- AtBiO2Pb [I4mm]: r²SCAN shifted to the HSE06 gap + spin-orbit coupling calculated absorption edge offset above Eg 0.10 eV, energy at which direct absorption first reaches 10 per micrometre 2.08 eV, coefficient of direct absorption for 589 nm light 11 per μm, ideal solar conversion efficiency of a 0.5 micron thick PV cell without phonon-assisted absorption 29.3 %
- GaIr2Mg2 [Immm]: r2SCAN meta-GGA V/N 16.9 Å3/atom
- FrPbSn [P4/nmm]: r2SCAN meta-GGA interband part of Im ε(ω) at a photon energy of 0.5 eV 22, interband part of Im ε(ω) at a photon energy of 0.75 eV 15, interband part of Im ε(ω) at a photon energy of 1 eV 8.1, interband part of Im ε(ω) at a photon energy of 1.25 eV 7.9, interband part of Im ε(ω) at a photon energy of 1.5 eV 8.1, interband part of Im ε(ω) at a photon energy of 2 eV 6.5
- CTi6Zn [R-3]: r2SCAN meta-GGA ⟨V_Bader⟩(Ti) 14.7 Å3, ⟨V_Bader⟩(Zn) 22.1 Å3, ⟨V_Bader⟩(C) 14.2 Å3